DFT results

reaction Ni(dmap)2* → Ni(CH3N(CH3)CH2C(CH3)O)(dmap)* + H* on Al/Ni-terminated NiAl(110) precovered with 1.8 dmap per nm², 1.64 nm² cell, dmap: 1-dimethylamino-2-propoxide / rev-vdW-DF2 (remark: this method missed its lab check on clean surfaces' barriers; the barrier may be too high, as the path starts above the reactants' lowest state; the layer rearranges into a higher form than its reference, and a lower one may exist; the search may have missed a lower arrangement of the layer) / ETS − EIS, with the adsorbed reactant as initial state: 1.56 eV / transition-state energy relative to the gas-phase reactant: 0.82 eV
HCHO* → CH₂* + O* on acac-precovered Ir(111) (3.1 acac/nm²), 1.61 nm² cell, acac: acetylacetonate / RPBE//rev-vdW-DF2 (remark: the layer rearranges into a higher form than its reference, and a lower one may exist; the layer has a lower arrangement that the search missed; the barrier may be too high, as the path starts above the reactants' lowest state; the search may have missed a lower arrangement of the layer; the reactant is unbound in this method, so this means little) / ETS − EIS, with the adsorbed reactant as initial state: 1.85 eV
the reaction (CH3)2NNH2* → CH3N(CH2)NH2* + H* on Mo(110) precovered with 2.3 (Cp) per nm², 1.75 nm² cell / r2SCAN+rVV10//rev-vdW-DF2 (remark: the same calculation in rev-vdW-DF2 missed its lab check on clean surfaces' barriers) / ETS − EIS, with the adsorbed reactant as initial state: 0.37 eV
reaction AlH2(Me-amd)* → AlH(Me-amd)* + H* on Al/Ru-terminated RuAl(110), Me-amd: N,N'-dimethylacetamidinate / optB88-vdW//rev-vdW-DF2 (remark: the same calculation in rev-vdW-DF2 missed its lab check; the top lies below the separated reactants or products) / ETS − EIS, with the adsorbed reactant as initial state: 0.07 eV / transition-state energy relative to the gas-phase reactant: -3.75 eV
dissociation of adsorbed Rh(CH₂CHCH₂)(CO)₂ into adsorbed Rh(CH₂CHCH)(CO)₂ and H on CO-precovered Rh(111) (7.9 CO per nm²), 1.01 nm² cell / r2SCAN+rVV10//rev-vdW-DF2 (remark: the same calculation in rev-vdW-DF2 missed its lab check on clean surfaces' barriers; the barrier may be too high, as the path starts above the reactants' lowest state; the layer rearranges into a higher form than its reference, and a lower one may exist; the slab's lower magnetic state isn't used) / ETS − EIS, with the adsorbed reactant as initial state: 1.14 eV / transition-state energy relative to the gas-phase reactant: -1.69 eV / difference in gas-referenced transition-state energy between the covered and clean surfaces (covered − clean): 1.52 eV
the reaction BH2OC(CF3)(CHC(CF3)(O))* → hfac* + BH2* on Ru(0001), hfac: hexafluoroacetylacetonate / rev-vdW-DF2 (remark: this method missed its lab check; a lower, chelated state may have been missed) / ETS − EIS, with the adsorbed reactant as initial state: 0.72 eV
SiH₄* → SiH₃* + H* on Ni/Si-terminated NiSi(111) with 1.9 (EtCp) per nm² already adsorbed, 1.54 nm² cell / r2SCAN+rVV10//rev-vdW-DF2 (remark: the same calculation in rev-vdW-DF2 missed its lab check on clean surfaces' barriers; an adsorbed state may be short-lived; the saddle has no imaginary mode on a rigid slab) / ETS − EIS, with the adsorbed reactant as initial state: 0.10 eV
reaction Ti(N(CH3)2)2Cl2* → Ti(CH3NCH2)(N(CH3)2)Cl2* + H* on Si-terminated C54-TiSi2(111) precovered with 13.9 H per nm², 1.36 nm² cell / rev-vdW-DF2 (remark: this method missed its lab check on clean surfaces' barriers; the surface itself rearranges; may include a further rebuilding of the surface) / ETS − EIS, with the adsorbed reactant as initial state: 1.41 eV / transition-state energy relative to the gas-phase reactant: 0.75 eV
the reaction SiH3N(CH3)2* → SiH2N(CH3)2* + H* on Si-terminated NiSi2(111) precovered with 3.5 N(CH3)2 per nm², 1.15 nm² cell / RPBE//rev-vdW-DF2 (remark: the reactant is unbound in this method, so this means little) / ETS − EIS, with the adsorbed reactant as initial state: 1.33 eV
the reaction SiF4* → SiF3* + F* on Ru/Si-terminated CsCl-type RuSi(110) precovered with 14.4 Si per nm², 0.97 nm² cell / r2SCAN+rVV10//rev-vdW-DF2 (remark: the same calculation in rev-vdW-DF2 missed its lab check on clean surfaces' barriers) / ETS − EIS, with the adsorbed reactant as initial state: 1.08 eV / transition-state energy relative to the gas-phase reactant: 0.81 eV / difference in gas-referenced transition-state energy between the covered and clean surfaces (covered − clean): 0.15 eV
reaction Co(tmeda)Cl2* → Co(CH3N(CH3)CH2CHN(CH3)CH3)Cl2* + H* on Si-terminated CoSi2(111) precovered with 6.1 I per nm², 1.49 nm² cell, tmeda: tetramethylethylenediamine / RPBE//rev-vdW-DF2 (remark: an adsorbed state may be short-lived; the barrier may be too high, as the path starts above the reactants' lowest state; the layer rearranges into a higher form than its reference, and a lower one may exist; the search may have missed a lower arrangement of the layer; the reactant is unbound in this method, so this means little) / ETS − EIS, with the adsorbed reactant as initial state: 3.59 eV
SiHBr₂(a) → SiHBr(a) + Br(a) on the Si-terminated (110) face of Mo₅Si₃ / rev-vdW-DF2 (remark: this method missed its lab check) / ETS − EIS, with the adsorbed reactant as initial state: 0.78 eV
loss of one H atom from adsorbed CCHCH₂CHCCH₂CH₂CO to the Pt(111) surface, leaving CCHCH₂CHCCHCH₂CO* and H* / RPBE//rev-vdW-DF2 / ETS − EIS, with the adsorbed reactant as initial state: 1.14 eV
dissociation of adsorbed Cu(hfac)(cod) into adsorbed Cu(cyclo[CH₂CH₂CHCHCH₂CHCHCH])(hfac) and adsorbed H on Al-terminated θ-CuAl₂(001) carrying 3.8 preadsorbed CH₃ per nm², 1.83 nm² cell, cod: 1,5-cyclooctadiene, hfac: hexafluoroacetylacetonate / RPBE//rev-vdW-DF2 (remark: the surface itself rearranges; a bond is so stretched that an adsorbate may be little more than its pieces; an adsorbed state may be short-lived; it may split as it lands; the search may have missed a lower arrangement of the layer) / ETS − EIS, with the adsorbed reactant as initial state: 1.75 eV